First-principles data

Cl trapped at a vacancy of C in Ta2C (P-3m1) (Cl next to 6 Ta, including the vacancy's formation, Cl taken from Cl2 gas, removed C referred to the pure element) was studied in r²SCAN (remark: not checked against measurements), where its energy of solution ΔE_sol (ZPE not included) equals 4.64 eV and its heat of solution with zero-point correction equals 4.70 eV. boundary diffusion of Sn in hcp Ru along the (10-12)[1-210] symmetric tilt boundary was studied in GGA-PBEsol (remark: the same calculation in r2SCAN missed its lab check), where its relative energy of substitutional Sn, referenced to the most stable Sn state there equals 0.00 eV and its ΔE(Sn_Ru–V_Ru) vs. the lowest-energy Sn configuration there equals 1.04 eV. Within HISS, an N vacancy with added H and F near the interface of Si3N4 on Si(001) (d_int = 0.1 Å (in Si, from interface #1)) (remark: one site in one model; shallow levels aren't counted) is found to have an equilibrium charge state at EF = E_VBM of Si of 1 e and a stable charge state at the Si CBM of 0.00 e. Within LAK on r²SCAN geometries, a Zn atom (neighbours O at 1.81, 1.86 and 2.01 Å; nearest metal In at 2.82 Å; 2.73 Å from the defect) at an O vacancy (charge +2; the missing O was bonded to 1 Ga and 2 Zn; nearest metals Zn at 2.0 Å, Ga at 2.4 Å, Zn at 2.7 Å, Zn at 2.8 Å and Ga at 3.3 Å) in amorphous In-Ga-Zn-O (In:Ga:Zn = 2:1:3) (remark: such values missed their lab check; a learned potential made the glass; includes a lasting rearrangement of the glass; the sign means little, as η is near 1) is found to have a ⁶⁷Zn NQCC (C_Q) of 47.6 MHz and a quadrupolar asymmetry of 0.93. An aluminum dopant on a lanthanum site in hexagonal La2O3 (charge +1, C1 but nearly Cs symmetry, local vibrational mode: the 3rd highest of 4, mostly of atoms other than the defect's Al) was studied in HSE06 at r²SCAN's lattice (remark: its lab check passed, but had no case like this), where its harmonic vibrational frequency equals 664 1/cm. Within PBE0-D3(BJ) on r²SCAN+rVV10 geometries, the reaction S-S + HBr → S-Br + H-S of one molecule with one S-S bond in amorphous-phase GeS2 (at a representative 2.06 Å bond whose attacked S binds 1 S and 1 Ge and whose leaving S binds 1 S and 1 Ge at 102° to the bond) (remark: not checked against measurements; a learned potential made the glass) is found to have an insertion energy of the intact molecule from the gas phase to a site beside the bond in the empty glass of -0.53 eV. Within HSE06 on r²SCAN+rVV10 geometries, polar orthorhombic (Pca21) HfO2 with La on 6.25% of the cation sites and compensating vacancies on 1.56% of the O sites ((001) film at +1% biaxial strain, one quasi-random Hf30La2O63 cell, lowest unconstrained path found for polarization reversal in 32 formula units) is found to have a theoretical VBM–CBM gap (at the transition state) of 5.47 eV. Within harmonic transition-state theory on r²SCAN+rVV10//rev-vdW-DF2, the reaction cyclo[CH(SiH3)CHCHCHCH]* → cyclo[CH(SiH2)CHCHCHCH]* + H* on Si-terminated ZrSi2(021) (axes c < a < b) (remark: the same calculation in rev-vdW-DF2 missed its lab check on barriers; the barrier may be too low, as DFT didn't follow the whole path) is found to have a log10(k1/s⁻¹), forward step, T = 200 °C of 6.1, a log10(k1/s⁻¹), forward step, T = 300 °C of 7.1, a log10(k1/s⁻¹), forward step, T = 400 °C of 7.8, a 300 °C reverse rate constant per site at unit coverages, log10(k/s⁻¹) of -0.1 and a log10 of the reactive sticking coefficient at 300 °C of 0.0. Helium trapped by the molybdenum vacancy in Mo3Al (No. 223) was studied in r²SCAN+rVV10 on rescaled r²SCAN geometries (remark: not checked against measurements), where its log10 of the vacancy concentration per host atom required to trap 50% of the He at 100 °C equals -49.2, its log10 of the vacancy concentration per host atom required to trap 50% of the He at 400 °C equals -27.3 and its log10 of the vacancy concentration per host atom required to trap 50% of the He at 800 °C equals -17.1. splitting of chemisorbed AlHCl2 into adsorbed AlHCl and a chlorine adatom on Al-terminated Ni2Al3(10-11) was studied in rev-vdW-DF2 (remark: this method puts whole depositions too far uphill), where its ΔEr (each adsorbed species calculated separately) equals -0.06 eV. N on C's site next to S on C's site in C (Fd-3m) (in its lowest form at each charge) was studied in DD-r²SCAN, where its lowest principal value of the force dipole tensor at defect charge q = +2, Fermi level at the top of the valence band (positive when it dilates the crystal) equals 19.6 eV, its elastic dipole P_mid (intermediate eigenvalue, positive for outward expansion of the crystal), charge +2, EF = VBM equals 19.6 eV and its largest elastic dipole eigenvalue at charge +2, Fermi energy at the valence-band maximum (positive if the lattice expands) equals 37.9 eV. Within HSE06-D3(BJ)//r²SCAN+rVV10, the reaction SiH2Cl2 → SiH2Cl* + Cl* (dissociative adsorption) on clean anatase-TiO2(101) (simulation cell of area 1.16 nm²) is found to have a theoretical thin-slab Eg including surface states prior to reaction of 4.04 eV, an E_HOMO (slab, vs. vacuum, before reaction) of -8.58 eV and a slab ε_LUMO referenced to the vacuum level (before reaction) of -4.54 eV. A beryllium dopant on an yttrium site in YAl3N4 (No. 8) (ordered alloy) was studied in HSE (remark: the host's gap may be too narrow; not checked against measurements), where its ε(-/+) − Ev equals 1.54 eV and its Ec − ε(-/+) equals 2.19 eV. The nitrogen–zinc complex (N_O–Zn_In) in cubic In2O3 (charge +3, C1 symmetry, local vibrational mode: the 3rd highest of 3) was studied in r²SCAN (remark: its lab check passed, but had no case like this), where its harmonic ¹⁴N → ¹⁵N isotope shift for the defect N atom equals -4.4 1/cm. Within r²SCAN+rVV10//rev-vdW-DF2, Ni(C2H4)Cl adsorbed on the Ni(111) surface (remark: the same calculation in rev-vdW-DF2 missed its lab check) is found to have a formation energy referenced to solid Ni and gas-phase CH4, HCl and H2 of 0.60 eV. Within DD-PBE0 on HSE06 geometries, the sulfur–titanium complex (S_O–Ti_Hf) in m-HfO2 (charge +1, spin 1/2, on the O site with 3 Hf at a mean 2.08 Å, about C1 symmetry, nucleus: Ti with 6 O at 1.87 to 2.45 Å and 1 S at 2.32 Å, part of the defect, 2.32 Å from the atom with the most spin) (remark: not checked against measurements; this charge is never the stable one) is found to have a quadrupole coupling constant eQV_zz/h for titanium-47 of -36.9 MHz. Within HSE06 ΔSCF on r²SCAN+rVV10 geometries, a surface O atom (bonded to Si, and to Si of the adsorbate; level with the adsorbate-free surface's top heavy atom) beside the adsorbed product of the step O-SiMe2(OMe)* + O3 → O-SiMe(OMe)(OOOMe)* (earlier: SiMe2(OMe)2 binds at O-H and loses OMe as MeOH) on α-cristobalite SiO2(101) slab with single (Q3) silanols at a coverage of 4.9 nm⁻² (surface coverage 0.61 nm⁻²) (remark: its lab check passed, but had no case like this; the product may have lower forms) is found to have an O 1s BE (vs. E_vac of the adsorbate-free surface, one-point calibration to experiment) of 538.04 eV and an O 1s relative binding energy (substrate line set to zero) of 0.09 eV. Pt-doped Ru(0001)/bcc Ta(110) coincidence interface (interfacial solute density of one atom per 0.76 nm², 6:5 surface cells in coincidence at 19.5°, tantalum layer strained by 0.2% and -1.8%) was studied in r²SCAN (remark: this method missed its lab check; an idealized interface, with no sites tried inside the Ta; the conductor would break within itself first), where its change in ideal work of separation per segregant atom, Rice-Wang thermodynamic model, segregant on the Ru fracture surface (negative if embrittling) equals -0.21 eV and its work of separation with solute minus that without, per area (solute on the Ru side of the fracture) equals -0.04 J/m^2. a lone Rh adatom at a step of Pt(100) whose edge runs along a close-packed row was studied in GGA-PBEsol (remark: the same calculation in r2SCAN+rVV10 missed its lab check on barriers; functionals disagree on its spin), where its activation energy for adatom hopping on the upper terrace equals 1.194 eV, its Ed for hopping along the lower side of the step edge equals 0.840 eV, its step-descent barrier by hopping, from the upper step edge equals 1.431 eV, its ES barrier for descent by hopping, E_saddle(step) − E_saddle(terrace) equals 0.209 eV, its exchange barrier for interlayer transport down the step, measured from the upper-edge site equals 0.863 eV and its additional step-edge barrier for exchange descent, taken as descent saddle energy minus terrace saddle energy equals -0.359 eV. The reaction SiF4(g) → SiF3* + F* (dissociative adsorption; the two halves go to the two atoms of one dimer) at whichever two nearby dimer atoms give the lowest path (bare Ge and bare Ge) on bare Ge(001)-2×1 surface (surface supercell of 2.56 nm²) was studied in HSE06-D3(BJ)//r²SCAN+rVV10 (remark: r2SCAN+rVV10 missed its lab check on barriers), where its activation barrier from the adsorbed state equals 0.80 eV, its transition-state energy relative to the separated reactants equals 0.44 eV, its reverse barrier equals 0.99 eV and its ΔE‡_overall, largest rise from any state to a subsequent one equals 0.80 eV. Within GGA-PBEsol, randomly placed Al atoms on Si sites in NiSi2 (Fm-3m) (12.1 per 100 lattice sites, or 18% of the Si sites) is found to have a mass density of 4.82 g/cm^3 and a volumetric strain with respect to the ideal crystal with an equal number of sites (error bar of at least 0.5 percentage points) of 0.6 %. the gas-phase dissociation PdF(acac)⁺ → Pd(acac) + F⁺ (acac: acetylacetonato) was studied in ωB97M-V//ωB97X-D3(BJ) (remark: not checked against measurements), where its E_diss at 0 K equals 12.15 eV. Within r²SCAN, an O atom (bonded to 4 In; 2.68 Å from the defect) at an O vacancy with one H 2.7 Å away (charge -1; as H on metal; the missing O was bonded to 4 In; the metals nearest to the vacant site are In at 1.9 Å, In at 2.3 Å, In at 2.6 Å, In at 2.7 Å and In at 2.8 Å) in amorphous In-Ga-Zn oxide (In:Ga:Zn = 3:1:1) (remark: not checked against measurements; a learned potential made the glass; it may ionize in a larger cell; metals trap two of the electrons, and in HSE06 such forms are almost never as stable as charge +1; without the cell's charged background, about 0.2 eV higher per unit of positive charge; with the core hole its sign may differ) is found to have an O 1s binding energy shift in the initial-state approximation, relative to the O mean in the pristine film of 0.06 eV and a defect-induced initial-state shift in the O 1s binding energy of the same atom of 0.08 eV. Within RPBE//rev-vdW-DF2, atomic O adsorbed on Ru/Si-terminated CsCl-type RuSi(110) precovered with 12.3 Si per nm² (0.97 nm² cell) (remark: the same calculation in rev-vdW-DF2 missed its lab check on clean surfaces) is found to have a reaction energy of formation from gaseous H2O and gaseous H2 of -1.44 eV and a coverage-induced change in adsorption energy from the clean surface (positive if weaker) of -1.70 eV. Intact adsorbed (1,5-cyclooctadiene)(ethylcyclopentadienyl)iridium on pristine Ir(111) (surface coverage 0.63 nm⁻²) was studied in r²SCAN on r²SCAN+rVV10 geometries (remark: partly dissociated, with a bond stretched by over 18%), where its post-adsorption work function φ equals 4.16 eV. Within rev-vdW-DF2//r²SCAN+rVV10, the reaction Zr* + 4 F* + 2 SiBr4(g) → Zr vacancy + ZrF2Br2(g) + 2 SiFBr3(g) at a top Zr atom (originally bonded to 6 F; already out on the surface, 6.4 Å from its lattice site) on fluorinated monoclinic ZrO2(-111), with 18.0 F per nm² (in a rebuilt form of the surface, 1.33 nm² cell) (remark: r2SCAN+rVV10 missed its lab check on which materials etch; the surface has many rebuilt forms, and lower ones may exist; the surface is metastable, as it has a lower form) is found to have an overall reaction energy per removed atom of 1.50 eV. The reaction AsH2C(CH3)3(g) + Cl* → AsHC(CH3)3* + HCl(g) (exchange with a surface group; the molecule's H atom bonds to the surface group's Cl atom, and the rest of the molecule stays on the surface) at a surface Ga atom at the trench's edge on otherwise adsorbate-free β2(2×4) GaAs(001) (As-H at a neighbouring site, 2.55 nm² periodic surface cell) was studied in transition-state theory on rev-vdW-DF2//r²SCAN+rVV10 (remark: not checked against measurements; a higher saddle may lie on the way; a lower path may exist; the barrier may be largely the molecule's release from another site), where its log10(k/s⁻¹) from the adsorbed state at 400 °C equals -1.0, its log10(k/s⁻¹) from the adsorbed state at 550 °C equals 1.6 and its log10(k/s⁻¹) from the adsorbed state at 700 °C equals 3.3. Within r²SCAN+rVV10//rev-vdW-DF2, the reaction Al(CH3)3Cl* + WO2Cl* → Al(CH3)2Cl* + WO2(CH3)Cl* on W(110) (remark: the same calculation in rev-vdW-DF2 missed its lab check; a bond is so stretched that an adsorbate may be little more than its pieces; only an estimate, as no saddle converged) is found to have a reaction barrier referenced to the separately adsorbed reactants of 0.96 eV. Within r²SCAN, an O atom (bonded to 1 In, 1 Ga and 1 Zn; 2.83 Å from the defect) at an O vacancy holding two H (charge 0; as two H on metals; the missing O was bonded to 1 In, 1 Ga and 1 Zn; nearest metals Zn at 1.8 Å, Ga at 2.1 Å, In at 2.6 Å, Ga at 3.1 Å and Ga at 3.2 Å) in amorphous In-Ga-Zn oxide (In:Ga:Zn = 1:2:1) (remark: such values missed their lab check; a learned potential made the glass) is found to have a ¹⁷O quadrupole coupling constant (C_Q) of 5.92 MHz and a quadrupolar asymmetry of 0.32. Within r²SCAN+rVV10, the reaction I(g) → I(surface) on initially bare Al(100), after adsorbing 3.1 I per nm² (1.27 nm² cell) (remark: this method missed its lab check; a rebuilt layer, which a real surface needn't reach) is found to have a mean ΔE_rxn from zero up to this coverage of -2.62 eV. Within transition-state theory with Eckart tunneling on PW6B95-D3(BJ)//ωB97X-D3(BJ), the gas-phase abstraction Al(CH3CH(CH3)O)(CH3)2 + F → Al(CH3C(CH3)O)(CH3)2 + HF (remark: in ωB97M-V at 300 °C it's limited by collisions, so only an upper bound; overstated, as the saddle lies below the reactants; the pair may be trapped as a complex) is found to have a log10 k_HPL at 100 °C (k in cm³/molecule/s) of -9.3, a log10 k_HPL at 200 °C (k in cm³/molecule/s) of -9.2, a log10 k_HPL at 300 °C (k in cm³/molecule/s) of -9.2 and a log10 k_HPL at 400 °C (k in cm³/molecule/s) of -9.1. Within r²SCAN, the niobium–oxygen complex (Nb_Mo–O_S) in 2H-MoS2 (No. 194) (2H phase, at the experimental lattice parameters, q = -1) is found to have a QTAIM charge of a single S atom 2.4 Å away from the defect centre of -0.69 e, a mean QTAIM charge q(Mo) of 2 atoms 2.4 Å from the centre of the defect of 1.37 e, a mean QTAIM charge q(S) of 2 atoms 2.7 Å from the centre of the defect of -0.72 e, a mean QTAIM charge q(S) of 2 atoms 3.2 Å from the centre of the defect of -0.71 e, a mean QTAIM charge q(Mo) of 2 atoms 3.4 Å from the centre of the defect of 1.23 e and a mean QTAIM charge q(S) of 2 atoms 3.4 Å from the centre of the defect of -0.65 e.